According to r²SCAN, an O atom (bonded to 2 Ga and 1 Zn; 1.95 Å from the defect) at an O vacancy holding two H (charge +2; as one H on metal and a hydroxyl; the missing O was bonded to 2 In and 1 Ga; nearest metals Ga at 1.8 Å, In at 2.4 Å, Zn at 2.9 Å, In at 3.0 Å and In at 3.7 Å) in a-InGaZnO₄ obtained at a quenching rate of 270 K ps⁻¹ (remark: not checked against measurements; a learned potential made the glass; without the cell's charged background, about 0.2 eV higher per unit of positive charge; with the core hole its sign may differ) has an initial-state contribution to the O 1s binding energy shift from the average over O atoms in the defect-free film of 0.07 eV and a defect-induced initial-state shift in the O 1s binding energy of the same atom of 0.04 eV.
At the r2SCAN + Landauer transport level, Mn substituting for Al at the Σ3 (112)[1-10] symmetric tilt grain boundary in CsCl-type NiAl (2.49 solute atoms per nm²) (remark: this method missed its lab check on pure metals' clean boundaries; the functionals differ widely on the added resistance; what a magnetic solute adds depends strongly on the functional; may not be converged) shows a spin-up areal resistance of 0.591 fΩ m² and a specific resistance, ↓ spin channel only of 0.915 fΩ m².
At the LDA + Landauer transport level, the manganese-containing Σ = 7 (321)[1̄11] symmetrical tilt boundary in face-centred cubic Rh (taking the place of rhodium atoms, 1.23 solute atoms per square nanometre) (remark: the same calculation in r2SCAN missed its lab check on pure metals' clean boundaries; what a magnetic solute adds depends strongly on the functional; may not be converged) shows an added area-specific resistance vs. the undoped boundary of 0.027 fΩ m², an area-specific resistance of 0.532 fΩ m², a mean electron reflection probability of 55.0 % and a Landauer conductance divided by cross-sectional area of 1.034 ×10¹⁵ S/m².
At the r2SCAN+rVV10 level, the reaction [C4H10O3P]H* + Hf(MeCp)2Me(OMe) → [C4H10O3P]Hf(MeCp)2(OMe)* + CH4 (Hf(MeCp)2Me(OMe) = methoxo(methyl)bis(methylcyclopentadienyl)hafnium) at a full inhibitor layer of butylphosphonic acid (bound by BuPO3H2 + OH* → PC4H10O3* + H2O; 3.3 per nm²) on amorphous HfO2 with 6.7 OH per nm² (1.19 nm² cell) (remark: one patch of a glass that a learned potential made) shows a length of the reacting H–C bond in the transition-state structure of 1.42 Å, a length of the reacting Hf–O bond in the transition-state structure of 3.39 Å, a length of the reacting O–H bond in the transition-state structure of 1.18 Å and a length of the reacting Hf–C bond in the transition-state structure of 2.38 Å.
According to transition-state theory on optB88-vdW//r2SCAN+rVV10, dicarbonyl(methylcyclopentadienyl)(nitrosyl)molybdenum adsorbed on a full inhibitor layer of bis(dimethylamino)dimethylsilane (bound by SiMe2(NMe2)2 → SiC6H17N2* + ½ H2; 2.0 per nm²) on bare Mo(110) (1.54 nm² cell, gas at 10 Pa) (remark: not checked against measurements; with estimated vibrations) has a log10 of the fractional coverage of physisorbed or chemisorbed intact molecules in equilibrium with the gas at 250 °C, not counting reactions of -6.6.
At the RPBE level, B migration by the interstitial mechanism in MnP-type NiSi [Pnma] (path: the lowest for long-range travel along one line) (remark: not checked against measurements) shows an E_m of 0.77 eV.
At the GGA-PBEsol level, the Y-Ni-Ga compound YNi₃Ga₂ [No. 191] (r2SCAN-optimized geometry) shows a specific Sharvin conductance, (0001) plane of 0.858 ×10¹⁵ S/m², a specific Sharvin conductance, (101̄0) plane of 0.268 ×10¹⁵ S/m², a specific Sharvin conductance, (112̄0) plane of 0.265 ×10¹⁵ S/m² and a specific Sharvin conductance, (101̄1) plane of 0.778 ×10¹⁵ S/m².
According to r2SCAN on r2SCAN+rVV10 geometries, an N atom (in C2H10HfN3; bonded to 2 H and Hf; one of 2 alike) of the adsorbed product of the step N-Hf(NH2)(NMe2)2* + NH3 → N-Hf(NH2)2(NMe2)* + HNMe2 (earlier: Hf(NMe2)4 binds at N-H and loses NMe2 as HNMe2, then NH3 replaces the grafted group's NMe2 with NH2, releasing HNMe2) on β-Si3N4(0001) with 6.0 NH2 and 6.0 NH per nm² (coverage 0.67 per nm²) (remark: the product may have lower forms) has a Bader charge on N in the ground state of -1.40 e, a N Bader charge (core-hole state, incl. hole charge) of -1.27 e, a core-hole-induced increase in the adsorbate's Bader electron count (overestimates CT) of 0.16 and a range of initial-state N 1s core-level shifts among like atoms (max − min) of 0.20 eV.